Simulation summary

DFT (r2SCAN) gives cleavage on the (111) plane of NiSi2 (space group Fm-3m) (fluorite-type structure, cut between atomic planes 1.55 Å apart, with Si outermost on both sides) a rigid-body separation energy E_sep at a crack opening of 1.05 Å of 1.828 J/m², a rigid-body separation energy E_sep at a crack opening of 1.4 Å of 2.058 J/m², a rigid-body separation energy E_sep at a crack opening of 1.9 Å of 2.231 J/m², a rigid-body separation energy E_sep at a crack opening of 2.6 Å of 2.340 J/m², a rigid-body separation energy E_sep at a crack opening of 3.6 Å of 2.404 J/m² and an unrelaxed W_sep at large separation of 2.433 J/m².

DFT (r2SCAN) gives an O atom (bonded to 1 Ga and 3 Zn; 3.56 Å from the defect) at interstitial H (charge +1; as a hydroxyl; nearest metals Ga at 2.5 Å, Zn at 2.5 Å, Zn at 2.5 Å, Zn at 2.6 Å and Zn at 2.9 Å) in amorphous oxide with a metal composition of In:Ga:Zn = 1:1:4 (remark: such values missed their lab check; a learned potential made the glass) a ¹⁷O quadrupole coupling constant (C_Q) of -3.22 MHz and a quadrupolar asymmetry parameter ηQ of 0.50.

RPBE//rev-vdW-DF2 gives NH adsorbed on the Co (0001) facet (remark: the same calculation in rev-vdW-DF2 missed its lab check) a ΔE_form (ref. NH3(g) and H2(g)) of 0.23 eV.

B2GP-PLYP-D3(BJ)//ωB97X-D3(BJ) predicts that gaseous TiCl3(NEt2) (name: trichloro(diethylamido)titanium) (remark: not checked against measurements) has a vertical ionization energy of 9.28 eV, a vertical EA of 1.26 eV, an EA (adiabatic) of 1.83 eV and a vertical photodetachment energy of the anion of 2.15 eV.

rev-vdW-DF2 predicts that SiCl2 on Si-terminated NbSi2(10-12) (remark: this method missed its lab check on binding energies) has an adsorption free energy in the harmonic approximation at 200 °C and 10 Pa of -0.77 eV, an adsorption free energy in the harmonic approximation at 300 °C and 10 Pa of -0.52 eV and an adsorption free energy in the harmonic approximation at 400 °C and 10 Pa of -0.27 eV.

When TaC (Fm-3m) is measured, the formation enthalpy is -146.5 kJ/mol (298 K). RPBE//rev-vdW-DF2 gives rock-salt TaC (space group Fm-3m) (remark: not checked against measurements) a ΔEf of -0.57 eV per atom.

HSE06 on r2SCAN+rVV10 geometries predicts that P42/nmc-phase HfO2 whose cation sites are 3.12% Be and whose O sites are 1.56% vacant, the vacancies compensating the dopant (Hf31BeO63 SQS supercell, one configuration, matched to the polar phase's (111) plane at +2% biaxial strain, own lowest-energy orientation) (remark: not checked against measurements; the tetragonal cell is distorted, and is tetragonal only on average) has a calculated electronic band gap (counting any defect levels) of 6.09 eV.

DFT (PBEsol) predicts that disorder due to antisite defects in nickel monoaluminide (space group Pm-3m, no. 221) (long-range order parameter S = 0.51, with 1 fully ordered and 0 fully disordered) (remark: a cell changed shape, which a film might not allow) has a density of 5.84 g cm⁻³ and a volume dilatation referred to a perfect lattice of as many sites (uncertain by no less than 0.5 percentage points) of 4.4 %.

rev-vdW-DF2//r2SCAN+rVV10 predicts that tetrakis(dimethylamido)hafnium adsorbed on a full inhibitor layer of bis(dimethylamino)dimethylsilane (bound by SiMe2(NMe2)2 + H* → SiC4H12N* + C2H7N; 0.7 per nm²) on SiOCH, modeled as methylated amorphous SiO2 with 2.8 Si-CH3 and 1.4 OH per nm² (1.45 nm² of surface per supercell) (remark: not checked against measurements; one patch of a glass that a learned potential made; the slab may have a lower form) has an adsorption energy for molecular (undissociated) adsorption, negative if favorable of -0.72 eV.

DFT (r2SCAN) predicts that an O atom (bonded to 3 Ga; 3.52 Å from the defect) at interstitial H (charge +1; as a hydroxyl; nearest metals Ga at 2.5 Å, Ga at 2.6 Å, In at 2.7 Å, Ga at 2.7 Å and In at 2.9 Å) in amorphous indium gallium oxide with an atomic In:Ga ratio of 1:2 (remark: such values missed their lab check; a learned potential made the glass; includes a lasting rearrangement of the glass) has a ¹⁷O quadrupole coupling constant (C_Q) of 5.88 MHz and a quadrupolar asymmetry parameter ηQ of 0.63.

rev-vdW-DF2 predicts that the (111) rhodium metal surface (space group Fm-3m, no. 225) (remark: not checked against measurements) has a surface formation energy of 2.42 J/m².

HSE06 on r2SCAN+rVV10 geometries predicts that a monolayer of SnSe isostructural with SnS (ε_armchair = +4%, zigzag axis fixed, relaxed from a polar configuration) (remark: not checked against measurements) has a calculated electronic band gap of 1.77 eV.

Experiment gives Ir (fcc (A1), Fm-3m) a work function of 5.4 eV. r2SCAN+rVV10 on rescaled PBEsol geometries gives the (221) iridium surface (space group Fm-3m, no. 225) (vicinal to (111), no surface reconstruction) (remark: not checked against measurements) an E_vac − EF of 5.27 eV.

DFT (r2SCAN) predicts that an O atom (bonded to 1 In, 1 Ga and 2 Zn; 3.83 Å from the defect) at an O vacancy (charge +2; the missing O was bonded to 1 In and 2 Zn; nearest metals Zn at 1.9 Å, Zn at 2.3 Å, In at 2.4 Å, Zn at 3.3 Å and In at 3.3 Å) in amorphous InGaZnO4 cooled from the melt at 270 K/ps (remark: not checked against measurements; a learned potential made the glass; without the cell's charged background, about 0.2 eV higher per unit of positive charge; with the core hole its sign may differ) has an initial-state O 1s binding energy relative to the average for oxygen in the defect-free film of -0.19 eV and an initial-state O 1s core-level binding energy shift relative to the same atom in the defect-free structure of -0.39 eV.

DFT (r2SCAN) gives Zr at the coincidence interface of Cu(111) with Ru(0001) (one solute atom per 0.72 nm², matched at 13:12 surface cells, rotated by 16.1°, Ru strained by -2.7% and -2.7%) (remark: this method missed its lab check; an idealized interface, with no sites tried inside the Ru; the conductor would break within itself first) a Rice-Wang change in work of separation per solute atom, solute on the Ru fracture surface (negative if embrittling) of 0.14 eV and a work of separation with solute minus that without, per area (solute on the Ru side of the fracture) of 0.03 J/m².

DFT (r2SCAN) gives vacancy-compensated Er-doped Pca2₁ HfO2, Er on 6.25% of cation sites and vacancies on 1.56% of O sites (film orientation (111), biaxial strain 0%, alloy model: one Hf30Er2O63 SQS, domain state: single, tensor axes: 1 = long axis, 3 = P direction from the fluorite reference) (remark: not checked against measurements) an elastic constant C44 of 90 GPa, an elastic constant C55 of 81 GPa and an elastic constant C66 of 121 GPa.

DFT (r2SCAN) predicts that the B_i defect in cubic calcium fluoride has a shortest B–F bond length, q = +3 of 1.39 Å, a shortest B–F bond length, q = +1 of 1.46 Å, a shortest B–F bond length, q = 0 of 1.45 Å, a shortest B–F bond length, q = -1 of 1.47 Å and a shortest B–Ca bond length, q = -3 of 2.31 Å.

r2SCAN on HSE06 geometries predicts that the Vac_C-Vac_C complex in 3C-silicon carbide (3C polytype, charge +1, spin 1/2, about Cs symmetry, nucleus: Si with 4 C at 1.88 to 1.89 Å, 3.05 Å from the atom with the most spin, mean of 2 alike) has a Voronoi spin population of the atom of 0.014 electrons.

rev-vdW-DF2 gives dissociation of adsorbed CH2NH2 into CHNH2* and H* on Si-terminated t-WSi2(112) (tetragonal) (remark: not checked against measurements; the surface itself rearranges) a reaction energy E_rxn, non-interacting separate adsorbates of 0.25 eV.

r2SCAN with spin–orbit coupling + Boltzmann transport with a constant mean free path predicts that orthorhombic zirconium ruthenium phosphide (at the r2SCAN equilibrium geometry, lattice constants ordered b < a < c) (remark: the same calculation in r2SCAN missed its lab check) has an ordinary low-field Hall coefficient RH for B ∥ a at 295 K (negative for electrons) of -1.07 ×10⁻¹⁰ m³/C, an ordinary low-field Hall coefficient RH for B ∥ b at 295 K (negative for electrons) of 0.499 ×10⁻¹⁰ m³/C, a 295 K low-field ordinary Hall coefficient (B along c, electrons negative, holes positive) of -0.169 ×10⁻¹⁰ m³/C and an orientation-averaged normal Hall coefficient at 295 K (low field, negative for n-type conduction) of -0.249 ×10⁻¹⁰ m³/C.

r2SCAN-D4//PBE0-D3(BJ) gives the gas-phase reaction SiMe → Si + Me a reaction enthalpy for bond cleavage at 298 K of 279.9 kJ mol⁻¹.

r2SCAN+rVV10 predicts that the band of the symmetric O-H stretch of hydrogen-bonded OH2 bonded to Zn (4 modes per cell) on hydroxylated (10-10) face of wurtzite-phase ZnO with singly coordinated OH at 3.0 nm⁻², bridging OH at 3.0 nm⁻² and molecular H2O at 3.0 nm⁻² (computational cell 1.3 nm² in area) (remark: not checked against measurements) has an IR band intensity per simulation cell (electric field along the surface normal) of 69 km/mol.

optB88-vdW//rev-vdW-DF2 gives CoCl2(ads) → CoCl(ads) + Cl(ads) on CoSi(100) with mixed Co/Si termination (remark: the same calculation in rev-vdW-DF2 missed its lab check) a barrier height from the adsorbed reactant to the transition state of 0.64 eV and a TS energy vs. gas-phase reactant of -3.22 eV.

DFT-LDA predicts that rock salt AlN with Hf on 6.25% of the cation sites and compensating vacancies on 2.08% of the cation sites (stress-free, one quasi-random Al44Hf3N48 cell) (remark: the same calculation in r2SCAN+rVV10 missed its lab check) has a ΔE relative to wurtzite of 136.5 meV per formula unit.

harmonic transition-state theory on r2SCAN+rVV10//rev-vdW-DF2 gives the surface step RuO(OH)* + H* ⟶ RuO* + H2O* on RuSi(110) with the CsCl structure and mixed Ru/Si termination (remark: the same calculation in rev-vdW-DF2 missed its lab check on barriers; the saddle is only one stage's, and another may be higher; the barrier may be too low, as DFT didn't follow the whole path; DFT didn't follow the whole path) a log10 of the forward rate constant in s⁻¹ at 200 °C, per site at unit coverages of -2.3, a log10 of the forward rate constant in s⁻¹ at 300 °C, per site at unit coverages of 0.6, a log10 of the forward rate constant in s⁻¹ at 400 °C, per site at unit coverages of 2.5 and a log10 kb (s⁻¹ per site, unit coverages) at 300 °C of 5.4.

HSE06 on r2SCAN+rVV10 geometries predicts that the 180° domain wall on (100) in tetragonal KNbO3 (at -1% biaxial strain across the polar axis) (remark: not checked against measurements) has a calculated electronic band gap (of a single domain, on the supercell's k-mesh) of 3.00 eV, a calculated electronic band gap (with the walls, on the supercell's k-mesh) of 2.99 eV, a valence band maximum relative to that of a single domain of 0.00 eV and a CBO relative to a single domain of -0.01 eV.

hybrid DFT (HSE06) gives the Sb_N defect in aluminum nitride (lowest formation energy configuration for each q) (remark: it may have changed its form; not checked against measurements) an ε(+2/+1) − E_VBM at -2% biaxial (001) strain of 1.869 eV.

rev-vdW-DF2 on r2SCAN+rVV10 geometries gives single Mg atom on suspended monolayer h-BN with a six-atom nanopore (one ring missing), 6 rim atoms each saturated by one H (remark: not checked against measurements) an energy barrier for passing through the monolayer from the landing site of 1.91 eV.

r2SCAN+rVV10 predicts that the Cr_Mo defect in rhombohedral molybdenum disulphide has a shortest Cr–S bond length, q = -1 of 2.31 Å and an off-center distance of the Cr dopant, charge state -1 of 0.08 Å.

DFT (r2SCAN) gives the Zn_Ge defect in rutile germania (space group P4_2/mnm, no. 136) (lowest formation energy configuration for each q) (remark: not checked against measurements) a defect relaxation volume in charge state -2 at EF = E_VBM of 7.9 Å^3, a relaxation volume of the defect with charge -2, electron chemical potential at the CBM of -8.6 Å^3, a dE_f/dε_∥ ((001) biaxial strain, tension positive, charge state -2, EF = E_VBM) of -147 meV/% and a strain derivative of the defect formation energy under uniaxial tension along [100], charge state -2, Fermi level at the VBM of -39 meV/%.

rev-vdW-DF2 predicts that the band of the bend of OH bonded to two Al (the 3rd highest in wavenumber of 3 such; one mode per cell) at the reacting site before the step O-H* + MoOCl4 → O-MoOCl3* + HCl on hydroxylated α-Al2O3(0001) surface with 15.3 bridging OH groups per nm² (computational cell 1.4 nm² in area) (remark: such values missed their lab check in r2SCAN+rVV10; less sure, as it couples to atoms that were held) has a ν̃_harm of 740 cm-1.

DFT (r2SCAN) gives a Ga atom (neighbours O at 1.80, 1.82, 1.83 and 1.85 Å; nearest metal Ga at 3.01 Å; 4.52 Å from the defect) at interstitial H (charge 0; as unbonded H; nearest metals Ga at 2.4 Å, Ga at 2.7 Å, Ga at 2.8 Å, Ga at 2.9 Å and Ga at 3.0 Å) in amorphous form of Ga2O3 (remark: a learned potential made the glass; this form is never the stable one in HSE06) a site-projected s spin magnetisation (PAW sphere) of 0.001 electrons, a p-projected spin density integrated over the atomic PAW sphere of 0.002 electrons and a d contribution to the atomic spin moment inside the PAW sphere of 0.001 electrons.